Within r2SCAN, a (110) film of PtCuAl (about 8 Å thick, with Ni for the outermost Cu) (remark: doubtful) is found to have a N(E) within ~0.2 eV of E_F of 0.578 states/eV per atom.
Within WC, a (110) film of Pd2InAl (about 9 Å thick) is found to have a N(E) within ~0.2 eV of E_F of 0.351 states/eV per atom.
Within PBEsol, a (100) slab of Nb8Co in I4/mmm (d_slab = 19.2 Å) is found to have a N(E) within ~0.2 eV of E_F of 1.102 states/eV per atom.
Within BEEF-vdW, Ag7Cu3 in P4/mmm is found to have a N(E) within ~0.2 eV of E_F of 0.286 states/eV per atom.
Within HSE06, a (10-10) slab of MgLa3Zn4 in R-3m (d_slab = 7.3 Å) is found to have a N(E) within ~0.2 eV of E_F of 0.721 states/eV per atom.
Ag3Cu7 in P4mm was studied in r2SCAN, where its N(E) within ~0.2 eV of E_F equals 0.290 states/eV per atom.
Within r2SCAN, a (110) slab of FePdAl2 in P4/mmm (d_slab = 8.3 Å) is found to have a N(E) within ~0.2 eV of E_F of 0.469 states/eV per atom, a spin polarisation of the electronic states near the Fermi level of -27.63 % and a highest spin moment of any atom of 2.384 μB.
Within r²SCAN+SOC, Pd3In in Pmmn is found to have a N(E) within ~0.2 eV of E_F of 0.377 states/eV per atom.
A (110) slab of MgSc5Ir4 in P4/mmm (d_slab = 6.6 Å) was studied in optB88-vdW, where its N(E) within ~0.2 eV of E_F equals 0.747 states/eV per atom.
Within r²SCAN+SOC, Pd7CuP2 in I4/mmm (remark: doubtful) is found to have a N(E) within ~0.2 eV of E_F of 0.474 states/eV per atom.
Within PBEsol, MgNi2Ga in P4/mmm is found to have a N(E) within ~0.2 eV of E_F of 0.555 states/eV per atom, a Fermi velocity averaged over the Fermi surface of 4.902 10⁵ m/s, a modulus of rigidity (Hill average) of 44.75 GPa, a VRH-averaged elastic modulus E of 119.5 GPa, a C11 of 146.2 GPa and a C12 of 116.2 GPa.
Within PBEsol, a (001) slab of Fe2Pd5 in C2/c (d_slab = 10.5 Å) is found to have a N(E) within ~0.2 eV of E_F of 0.854 states/eV per atom and a spin polarisation of the electronic states near the Fermi level of -63.88 %.